{"formula": "adsorbate-free cubic-phase TaN(100) with structural distortion", "case": "surface Ta atom (bonded to 5 N, and to Si of the adsorbate; 0.5 Å below the adsorbate-free surface's top heavy atom) beside reacted SiI4 (split into I2Si (on Ta) and 2 × I (on Ta)), surface coverage 0.65 nm⁻²", "xc": "PBEsol ΔSCF on r²SCAN+rVV10 geometries", "remark": "its lab check passed, but had no case like this; the thin slab distorts; the surface is metastable, as it has a lower form; the slab is probably too thin, so it may be 0.4 eV off; its calibration, in a metal, may not carry over; other products may be lower", "core-level Ta 4f7/2 binding energy (from the Fermi level, calibrated to one measured line) [eV]": 23.40}
{"formula": "Ta(110) (clean surface)", "case": "surface Ta atom (bonded to H and 10 Ta, and to C of the adsorbate; 0.2 Å above the adsorbate-free surface's top heavy atom; one of 2 alike) beside reacted Ru(EtCp)2 (split into C14H17Ru (on Ta) and H (on Ta)), surface coverage 0.81 nm⁻²", "xc": "PBEsol ΔSCF on r²SCAN+rVV10 geometries", "remark": "its lab check passed, but had no case like this; other products may be lower", "core-level Ta 4f7/2 binding energy (from the Fermi level, calibrated to one measured line) [eV]": 22.04, "core-level Ta 4f7/2 binding-energy shift (relative to the substrate's own line) [eV]": 0.47}